[r2SCAN meta-GGA] N₈Sc₇Zr (Fm3̄m, #225): mean atomic volume = 11.4 Å^3/atom
[r2SCAN meta-GGA] GeOs (P2₁3, #198): mean atomic volume = 14.7 Å^3/atom